Simulation summary

With the study of a defect (r2SCAN, along one configuration coordinate), we obtain for a substitutional Mg impurity at the Sc site in Y$_3$ScO$_6$ [Ia$\bar{3}$, no. 206] a FWHM of the defect emission band at 300 K of 0.69 eV and a Huang-Rhys factor of the defect of 22.7.
With r2SCAN+rVV10, we obtain for Cs$_2$AgNbS$_4$ [Fddd, no. 70] a density ρ of 3.89 g/cm3, a formation energy with respect to competing phases of -35 meV per atom and a cohesive energy per atom of 4.21 eV atom⁻¹.
Calculations on N$_{16}$PoS$_{15}$F$_{48}$ [Cm, no. 8] with HSE06+D3 yield a mean atomic volume of 16.1 Å^3/atom.
Calculations on Ag$_8$V$_7$ReF$_{48}$ [R$\bar{3}$, no. 148] with r²SCAN (remark: the magnetic order is undecided) yield a total magnetic moment per atom of 0.03 μ_B/atom.
With r²SCAN, we obtain for RbPrB12 [Fm-3m] a ΔE$_f$ of -0.36 eV atom⁻¹.
Calculations on Tb$_2$MnSbO$_7$ [Imma, no. 74] with r2SCAN+U yield a mean atomic volume of 12.3 Å^3/atom.
Calculations on Bi$_6$FeNb$_3$O$_{18}$ [P1, no. 1] with r²SCAN yield a modulus of rigidity (G) of 48 GPa and a tensile modulus of 117 GPa.
Calculations on Sc3As2S [Immm] (species: O2) with r²SCAN yield an energy released on O$_2$ uptake of 10.40 eV per molecule and an O$_2$ uptake by weight in the first reaction step of 1.5 %.
With r2SCAN+U, we obtain for MgCo$_2$Mn$_2$O$_8$ [Imm2, no. 44] a maximum on-site magnetic moment of 2.65 μB, a J$_s$ of 0.00 T and an energy gain of the FM state over the most stable alternative spin configuration of -1 meV per magnetic atom.
With r2SCAN+rVV10, we obtain for Ba$_2$InI [Cmcm, no. 63] a density ρ of 5.08 g/cm3, a formation energy with respect to competing phases of 44 meV per atom, a cohesive energy per atom of 3.20 eV atom⁻¹ and a density of states at the Fermi level of 0.64 per eV per atom.
With HSE, we obtain for Ba$_2$Si$_5$N$_8$ [Pmn2$_1$, no. 31] a mean atomic volume of 12.6 Å^3/atom.
Calculations on a dilute Al solute in TiTa2C3 [Immm] with r²SCAN yield an E$_{sol}$(Al_C) of 4.77 eV, a solution energy of Al on the C site at saturation of 5.13 eV and a change in supercell volume on replacing one carbon atom with aluminum of 11.3 Å³.
With r²SCAN, we obtain for TiWNi$_6$ [P4/mmm, no. 123] a maximum on-site magnetic moment of 0.47 μB, a J$_s$ of 0.21 T and a spin polarization ratio at the Fermi energy (absolute value) of 50 %.
Calculations on GdZrCu$_4$Si$_4$ [P4/mmm, no. 123] with r²SCAN (remark: the magnetic order is undecided) yield a maximum on-site magnetic moment of 7.07 μB, a J$_s$ of 0.00 T, a spin polarization ratio at the Fermi energy (absolute value) of 0.00 % and an energy gain of the FM state over the most stable alternative spin configuration of -2 meV per magnetic atom.
With r²SCAN, we obtain for Mg$_2$Ni$_3$Si Laves phase a density ρ of 5.41 g/cm3, a formation energy with respect to competing phases of -35 meV per atom, a cohesive energy per atom of 4.12 eV atom⁻¹ and a density of states at the Fermi level of 0.37 per eV per atom.
Calculations on TiWC$_2$ [R$\bar{3}$m, no. 166] with r²SCAN yield a mean atomic volume of 10.2 Å^3/atom.
Calculations on CuAu-type LiBi with r2SCAN+rVV10 yield a ΔE$_f$ of -0.41 eV atom⁻¹.
With r²SCAN, we obtain for a (11$\bar{2}$1)-oriented surface of ErIrSn [P$\bar{6}$2m, no. 189] a specific surface energy of 1.28 J m⁻².
Calculations on Cu6Zn3Al [P21/m] with r²SCAN yield a ΔE$_f$ of -0.13 eV atom⁻¹.
With r²SCAN, we obtain for LaIr4In6 [P-6m2] a density ρ of 11.81 g/cm3, a formation energy with respect to competing phases of 23 meV per atom, a cohesive energy per atom of 4.65 eV atom⁻¹ and a density of states at the Fermi level of 0.40 per eV per atom.
With r²SCAN, we obtain for a (010)-oriented surface of Ti$_2$Zn$_5$Ge [Pbam, no. 55] a specific surface energy of 1.83 J m⁻².
Calculations on FeCo7 [Fm-3m] with r²SCAN yield an incompressibility of 205 GPa.
Calculations on Cu$_2$SeCl [I$\bar{4}$2d, no. 122] with HSE06+D3 yield a total magnetic moment per atom of 0.25 μ_B/atom.
With DD-RSH-CAM, we obtain for TlNdTe$_2$ [R$\bar{3}$m, no. 166] (remark: 4f levels left out) a theoretical band-gap energy of 0.93 eV.